Si-doped (20-21)[1-210] symmetric tilt GB in hcp Ru, solute on the Ru site 1.3 Å away from the interface plane, boundary area of 0.72 nm² per solute atom | r²SCAN (remark: this method missed its lab check) | dopant or impurity segregation energy, bulk Ru substitutional site as zero (negative if trapped): -0.38 eV
copper at the coincidence-lattice interface of ruthenium (0001) with the titanium-terminated (111) face of TiN, one solute per 1.01 nm² of interface, lattice-matched at 16:13 surface cells with a 13.9° twist, mismatch strain of 0.3% and 0.3% taken up by TiN | RPBE (remark: not checked against measurements; an idealized interface, with no sites tried inside the TiN) | E_seg at the most favorable segregation site, relative to a substitutional site in bulk Ru (negative if bound): -0.58 eV
Cu segregated to the coincidence interface between Ru(0001) and N-terminated TaN(0001) in the WC structure, solute on the most compressed Ru site, one per 1.01 nm², 16:13 cell match, 13.9° rotation, TaN strain 2.2% and 2.2% | r²SCAN (remark: not checked against measurements; an idealized interface, with no sites tried inside the TaN) | dopant or impurity segregation energy, bulk Ru substitutional site as zero (negative if trapped): -0.72 eV